We ran DFT (PBE) on Ti4AlN3 (P63/mmc) and found that its lattice constant a is 2.995 Å, its lattice constant c is 23.47 Å, its density is 4.745 g/cm³ and its mean distance to the nearest neighbour is 2.186 Å. Experimentally, it has a = 2.99, c = 23.37 Å and a density of 4.7 g/cm³ (413 MAX phase).
We ran DFT (PBE) on Al2AsSb (R3m) and found that its lattice constant a is 4.227 Å, its lattice constant c is 20.75 Å, its density is 3.890 g/cm³ and its mean distance to the nearest neighbour is 2.541 Å.
We ran PBE+D3(BJ) on ScSbSe3 (R3m) (remark: without LO-TO splitting) and found that its highest zone-center phonon is 269 cm⁻¹.
We ran DFT (PBEsol) on LaYGa2O6 (Fm-3m) and found that its computed smallest direct gap is 2.957 eV.